Simulation summary

HISS+SOC run on CaMgBiI [R-3m] finished: calculated band gap = 1.50 eV
r2SCAN50 run on NbCoSi [F-43m] finished: calculated band gap = 3.58 eV